Simulation summary

MgGeTi2O6 [No. 146] by DFT (r2SCAN) (remark: doubtful: it includes the strain energy of another functional's geometry) -> ΔE_mix vs. R-3 GeTiO3 and R-3 MgTiO3 102.5 meV atom⁻¹
ordered Mg0.2Zn0.8S, thin (11-20)-oriented layer, film thickness ~8 Å, plane indexed on the ordered lattice by DFT (r2SCAN) -> calculated bandgap energy 3.2 eV
ordered Sc0.5In2.5YN4 [No. 6] by DFT (PBEsol) -> atomic volume 13 Å³/atom
ordered In0.75Ga0.25Se [No. 156], Ga_In^{0} (site 3 of 3), periodic cell with 32 atoms by PBE+D3(BJ) -> average outward relaxation of the first-neighbor shell around the defect -0.143 Å, largest displacement of a host atom 0.181 Å
CoFe [No. 11], Fe_Co^{0}, 32-site supercell, μ_Fe at the Fe-rich limit by DFT (PBEsol) -> formation energy E_f -0.1 eV
(010)-oriented ordered GeS0.25Se0.25Te0.5 surface [No. 8], 4.0 Å slab by DFT (PBEsol) -> average nearest-neighbor distance 2.561 Å, film thickness (nucleus to nucleus) 2.437 Å, shortest interatomic distance d_min 2.433 Å
(110)-oriented GaAs surface, 8.0 Å slab by DFT (PBEsol) -> surface formation energy 0.7 J m⁻²; vs experiment: surface energy = 0.76 J/m² (single crystal, (110) face, double cantilever beam)
PbSnSe2 [R-3m], (11-20) surface, 6.4 Å film by revTPSS (remark: doubtful: it includes the strain energy of another functional's geometry) -> surface formation energy 0.5 J m⁻²
LuScSi2O7 [C2], N substituting for O (site 4 of 4), 1 in 21 by DFT (r2SCAN) -> a-axis lattice constant 6.631 Å, b-axis lattice constant 8.686 Å, unit-cell edge length c 4.714 Å, mean shortest interatomic distance from the doping site 1.704 Å, change in average atomic volume 0.887 %
(010)-oriented Li2CoTiO4 surface [No. 12], 5.9 Å slab by DFT (r2SCAN) (remark: doubtful: it includes the strain energy of another functional's geometry) -> surface formation energy 1.4 J m⁻²
(110)-oriented InSb surface, 4.6 Å slab by DFT (PBEsol) -> calculated direct band gap 1.305 eV; vs experiment: bulk InSb (zincblende, F-43m): band gap = 0.18 eV (298 K)
Cd2MgS3 [P3m1] by optB86b-vdW -> calculated bandgap energy 1.6 eV